Calculated properties

When Na substituting for Ca (site 2 of 2) in CaBiO3 (R3) (12.5% Na) is calculated with DD-RSH-CAM, the theoretical maximum bandgap in the neighbourhood of the Fermi energy is 2.369 eV, the total magnetization of the cell is 1 μ_B and the largest atomic spin magnetic moment is 0.088 μ_B.

When Pb substituting for Sn in ZrSnS3Se (Imm2) (1 in 4) is calculated with HSE06, the theoretical maximum bandgap in the neighbourhood of the Fermi energy is 0.504 eV and the theoretical E_LUMO − E_HOMO is 0.504 eV.

We ran PBEsol on a gold substitutional on arsenic (Au_As) in cadmium diarsenide (CdAs₂) (I4₁22) (sublattice concentration 1/16) and found that its theoretical maximum bandgap in the neighbourhood of the Fermi energy is 0.325 eV and its theoretical E_LUMO − E_HOMO is 0.325 eV. In the lab, undoped CdAs2 (tetragonal, I4122) shows a band gap of 1.0 eV.

When an iodine substitutional on selenium (I_Se) (site 1 of 3) in Cs₂GeSe₃ (C2/m) (sublattice concentration 1/18) is calculated with DD-RSH-CAM (remark: doubtful), the theoretical maximum bandgap in the neighbourhood of the Fermi energy is 1.696 eV.

We ran HSE06 on In2PbMnCl6 (R-3) and found that its theoretical maximum bandgap in the neighbourhood of the Fermi energy is 3.424 eV, its theoretical E_LUMO − E_HOMO is 3.424 eV and its largest atomic spin magnetic moment is 4.560 μ_B.

We ran HSE06 on Nb substituting for V (site 2 of 2) in HfV2MoO10 (Pmn21) (1 in 4) and found that its theoretical maximum bandgap in the neighbourhood of the Fermi energy is 3.573 eV and its theoretical E_LUMO − E_HOMO is 3.573 eV.

We ran mBJ on rutile germanium oxide and found that its theoretical maximum bandgap in the neighbourhood of the Fermi energy is 3.812 eV and its theoretical E_LUMO − E_HOMO is 3.812 eV. Measurements on GeO2 (P42/mnm) find an optical gap of 5.35 eV (rutile, direct-allowed transition).

We ran HSE06 on a neutral Ga vacancy (site 4 of 4) in Ga7As6Sb (I-4m2) (28-atom cell) and found that its theoretical maximum bandgap in the neighbourhood of the Fermi energy is 0.822 eV and its theoretical E_LUMO − E_HOMO is 0.000 eV.